Calculated properties

gas-phase dissociative ionization e⁻ + SeMe(NHtBu) → SeMe + NHtBu⁺ (rearranged) + 2 e⁻ | r²SCAN-D4//ωB97X-D3(BJ) (remark: not checked against measurements) | 0 K thermochemical limit for the reaction 7.14 eV
gas-phase ion-pair formation e⁻ + NbF4(OtBu) → NbF3(OtBu)⁺ + F⁻ + e⁻ | B2GP-PLYP-D3(BJ)//ωB97X-D3(BJ) (remark: not checked against measurements) | 0 K thermochemical limit for the reaction 8.71 eV